Calculated properties

According to PBEsol on rescaled r²SCAN geometries, cleavage through a sheet of Sn on Cu sites in the (111) plane of copper (Fm-3m, #225) (6.03 Sn atoms/nm² (1 per 3 primitive surface cells), charge-neutral supercell, cleaved between atomic layers 2.06 Å apart) (remark: not checked against measurements) has a change in unrelaxed cleavage energy per Sn atom with respect to the pristine crystal of -1.19 eV, an ideal cleavage strength (rigid separation, estimated at the opening where the r2SCAN stress peaks) of 16.1 GPa and a relative change in maximum cleavage stress with respect to the pristine crystal, estimated at the separation where the r²SCAN traction peaks of -32.2 %.
At the r²SCAN+rVV10 on r²SCAN geometries level, cleavage through a sheet of Sn on Rh sites in the (111) plane of Rh (Fm-3m) (4.0 Sn per nm² or 1 per 4 primitive cells of the plane, neutral cell, cut between atomic planes 2.19 Å apart) (remark: not checked against measurements) shows a change in unrelaxed cleavage energy per Sn atom with respect to the pristine crystal of -1.05 eV, an ideal cleavage strength (rigid separation, estimated at the opening where the r2SCAN stress peaks) of 32.4 GPa and a relative change in maximum cleavage stress with respect to the pristine crystal, estimated at the separation where the r²SCAN traction peaks of -12.7 %.